crystal  space group  functional  remark  net magnetic moment [μB per atom]
VOF2  Cc  r2SCAN+U  the magnetic order is undecided  0.25
Dy2Sc  P63/mmc, no. 194  optB86b-vdW  4f moments left out  0.00
Zn2GaO2N  Cmc21, no. 36  HSE06  -  0.00
GaSnBi  I4mm, no. 107  r2SCAN  -  0.00
Pt2Mo-type MoNi2  -  r2SCAN+rVV10  -  0.00
Ba4SrO5  R-3m, no. 166  r2SCANh  -  0.00
Ti6InBi  Pm-3, no. 200  PBEsol  -  0.00
HgAu2SnS4  I-42m, no. 121  r2SCAN+rVV10  -  0.00
GeTe  Cmcm  r2SCAN+D4  -  0.00
Sr2FeO3  Immm  r2SCAN  -  0.00
Ni2GeSi  P21/m, no. 11  r2SCAN  -  0.00
RbGa3  I-4m2, no. 119  r2SCAN+rVV10  -  0.00
monazite-type bismuth orthoarsenate  -  HSE06  -  0.00
Re2C  R3m, no. 160  r2SCAN  -  0.00
Sr3FeWO7  I4mm  r2SCAN+U  -  0.00
Al4C3 (tetraaluminium tricarbide)  P63mc, no. 186  HSE06  -  0.00